Calculated properties

Formula	Space group	Case	Method	Remark	Result
gas-phase ion-pair formation e⁻ + Sb(OEt)2 → Sb(OEt)⁻ + OEt⁺ (rearranged) + e⁻	-	-	r2SCAN-D4//ωB97X-D3(BJ)	not checked against measurements	0 K thermochemical threshold energy 8.00 eV
reaction SeO2F(g) + e⁻ → SeO2⁺(g) + F(g) + 2e⁻	-	-	ωB97M-V//ωB97X-D3(BJ)	not checked against measurements	0 K thermochemical threshold energy 13.38 eV
amorphous SiO2 with 4.1×10¹⁴ OH/cm²	-	reaction [C2H3O2]* + CoCp2 → C5H5* + [C2H3O2]Co(C5H5) (CoCp2 = bis(cyclopentadienyl)cobalt) at a full inhibitor layer of acetic acid (bound by AcOH + OH* → C2H3O2* + H2O; 3.4 per nm²), simulation cell cross-section 1.45 nm²	r2SCAN+rVV10	not checked against measurements; one patch of a glass that a learned potential made; the slab has a lower form	reaction energy before product desorption, relative to the separated reactants 0.87 eV; overall reaction energy, separated reactants to separated products 1.37 eV
interstitial H at a Σ9 (221)[1-10] symmetric tilt grain boundary in CsCl-prototype NiAl	-	area per solute atom of 0.74 nm²	RPBE	not checked against measurements; the cut leaves faces that lie above the crystal's plain ones	change in Griffith work of interfacial separation per solute atom (Rice-Wang, negative if embrittling), solute at the energetically preferred site on either fracture surface -0.82 eV
rhombohedral YOF	R-3m	magnesium replacing yttrium (MgY)	HSE06	a further charge may be stable; not checked against measurements	minimum stable charge q_min -1 e
As dangling bond with one As, one Ga and one In back-bond near the Al2O3/As-terminated In0.5Ga0.5As(001) interface	-	1.4 Å into the In0.5Ga0.5As from interface 2, the lower As-terminated (001) face of In0.5Ga0.5As against Al2O3, total charge 0, reaction: among the atoms of As• + HF, a step that breaks As-H and forms As-H	LC-ωPBE + transition-state theory with a kT/h prefactor	one path at one site in one model; a more direct path may be much lower; the dangling bond's spin starts on another atom; more than one step, with one saddle converged; the products have a lower arrangement; not checked against measurements	log10 of the ZPE-corrected reverse rate constant in s⁻¹ at 125 °C -22.2; log10 of the ZPE-corrected reverse rate constant in s⁻¹ at 400 °C -7.6
a free-standing (111) film of 5 cation layers cut from polar orthorhombic (Pca21) HfO2	-	polar axis c, with 2 H2O taken up on each face and 1 × (H⁺ taken off on the positive face and H⁺ added on the negative face) per 45 Å² cell	one-shot HSE06 on r2SCAN+rVV10 orbitals and geometries	not checked against measurements; sensitive to the arrangement of H; the k-mesh can miss a band edge	ionization energy I at the face with positive polarization charge 6.99 eV; E_vac − E_VBM at the negative polar surface 7.32 eV; electron affinity of the positive polar surface 0.91 eV; electron affinity of the negative polar surface 1.24 eV; calculated band gap (counting any surface states) 6.08 eV
H-free amorphous silicon oxycarbide with 9 at.% C (Si42C10O64 model)	-	reaction Si-O + H2O → Si-OH + H-O of one molecule with one Si-O bond, scission of a representative 1.63 Å bond, with 4 O around the attacked silicon and 2 Si subtending 134° at the leaving oxygen	r2SCAN+rVV10	this method missed its lab check on reaction energies; the glass is a bond-switching model; the attacked bond doesn't fully break	Gibbs free energy of reaction at 25 °C with each gas at 1 bar 1.12 eV; Gibbs free energy of reaction at 400 °C with each gas at 1 bar 1.74 eV; Gibbs free energy of reaction at 900 °C with each gas at 1 bar 2.52 eV
NH2/NH-terminated β-Si3N4(0001) with 6.0 NH2 nm⁻² and 6.0 NH nm⁻²	-	F atom (bonded to Si of the surface; accepting an H bond from N) of reacted F2 (split into FH2N (with NH2 from the slab, with no bond to the surface) and F (on Si)), coverage = 0.67/nm2	PBEsol ΔSCF on r2SCAN+rVV10 geometries	not checked against measurements; other products may be lower	F 1s binding energy shift relative to F bonded to F in gas-phase F2 -6.98 eV
C	Fd-3m	substitutional calcium dopant (CaC), q = -1, S = 1/2, n_def = 1 × 10²⁰ cm⁻³, T = 300 K, RTA solution, no scattering by free electrons or holes	r2SCAN + T-matrix and Boltzmann transport	this method missed its lab check on dopants that give free carriers; leaves out scattering by the defect's spin or reorientation	vibrational frequency below which modes carry 50% of the phonon heat flux 10 THz; phonon mean free path ℓ at which the normalised accumulated κ is 50% 140 nm
Mg + Nb system (two neutral atoms in free space)	-	lowest-energy spin-unrestricted solution found	scalar-relativistic r2SCAN	-	spin-squared expectation value ⟨S²⟩ at 1.8 Å 9.03; spin-squared expectation value ⟨S²⟩ at 2 Å 9.06; spin-squared expectation value ⟨S²⟩ at 2.2 Å 9.07; spin-squared expectation value ⟨S²⟩ at 2.4 Å 9.07; spin-squared expectation value ⟨S²⟩ at 2.6 Å 9.04
bis(N,N'-diisopropylacetamidinato)iron adsorbed on bare Cu(111)	-	coverage 0.67 per nm², intact	r2SCAN+rVV10	partly dissociated, with a bond stretched by over 18%	q_ads (Bader, net) -0.07 e; adsorbate-induced work function change -1.44 eV; size of the Hirshfeld-partitioned spin moment on the adsorbed species 3.81 μB